Computed values

Compound & Symmetry & Case & Theory & Result \\
\hline
Cd₃Hg₂Se₂Te₃ & Cm, no. 8 & neutral V_Se defect (next to 1 Cd and 3 Hg), 30-atom simulation cell & GW (G₀W₀@r2SCAN) & computed largest eigenvalue gap in the neighborhood of the Fermi level 1.271 eV; computed ε(lowest unoccupied) − ε(highest occupied) 1.271 eV \\
Zr₂Al₃ & - & slab model of the (110) surface, approximately 9 Å thick, {210} in cubic notation, with gallium replacing the outermost aluminum & r2SCAN & electronic density of states near the Fermi level (within about 0.2 eV) 0.721 states/eV per atom \\